Simulation summary

At the r2SCAN+U level, Gd4U2O11 in C2 shows a shortest U–O distance of 2.15 Å and a shortest Gd–O distance of 2.27 Å.

At the r2SCAN+U level, NiGeO3 in R-3 shows a K/μ of 2.04, a longitudinal sound velocity of 7.60 km s⁻¹, a transverse wave speed cT of 4.14 km s⁻¹, a Debye-averaged speed of sound of 4.62 km s⁻¹, a characteristic Debye temperature Θ of 646 K and a minimal lattice thermal conductivity (k_min) of 2.0 W m-1 K-1.

At the r2SCAN+U level, NiTcF6 in R-3 shows an effective mass of holes in the a–b plane of 12 m_0 and a hole mass parallel to the c-axis of 8.4 m_0.

At the r2SCAN+rVV10 level, Tl2TmInBr6 in R3 shows an effective mass of holes in the a–b plane of 1.1 m_0 and a hole mass parallel to the c-axis of 6.1 m_0.

At the r2SCAN+rVV10 level, CsCuS6 in P-1 shows a DOS effective mass md* of the conduction band of 1.3 m_0, a conduction-band effective DOS at 300 K of 3.5e+19 cm⁻³, an energy of the next conduction band above the lowest one of 0.09 eV, an effective mass of holes of 1.9 m_0, a DOS effective mass m*_DOS (holes) of 1.8 m_0 and a valence band effective density of states Nv at 300 K of 5.9e+19 cm⁻³.

According to r2SCAN meta-GGA, Pr3Os4Ge13 in Pm-3n has a shortest Os–Ge distance of 2.51 Å, a shortest Ge–Ge bond length of 2.64 Å and a shortest Pr–Os distance of 3.24 Å.

At the r2SCAN meta-GGA level, Sr6TiO8 in Fm-3m shows an electric field gradient Vzz at Sr of 10.0 ×10²¹ V/m², a quadrupole asymmetry parameter for strontium of 0.56, an absolute value of eQV_zz/h at the strontium nucleus of 74.0 MHz, a highest-frequency Sr NQR line of 12.0 MHz and an electric field gradient Vzz at Ti of 0.00 ×10²¹ V/m².

According to r2SCAN+U shifted to the HSE06 gap, V2O3(OH)3 in P-1 has a real part of the refractive index at 589 nm with the electric field 21° off the a axis of 1.34, a RI at 589 nm (30° from the c axis) of 1.89 and a refractive index for 589 nm light polarised at an angle of 32° to the b-axis of 2.06.

According to r2SCAN meta-GGA, PuFeGeH2 in Cmcm has a magnitude of the spin contribution to the plutonium magnetic moment in the presence of SOC of 3.99 μ_B and a magnitude of the spin contribution to the iron magnetic moment in the presence of SOC of 2.42 μ_B.

According to r2SCAN+rVV10, AmO2(IO3)2 in P21/c has an electric field gradient Vzz at I of -57.3 ×10²¹ V/m², a quadrupole asymmetry parameter for iodine of 0.31, an absolute value of eQV_zz/h at the iodine nucleus of 954 MHz and a highest-frequency I NQR line of 281 MHz.

At the r2SCAN meta-GGA level, V6CoAu in Pm-3 shows a shortest V–V bond length of 2.28 Å, a shortest V–Co distance of 2.63 Å and a shortest V–Au distance of 2.68 Å.

According to r2SCAN meta-GGA, Zn3ScAlO6 in R3m has an effective mass of holes in the a–b plane of 1.6 m_0.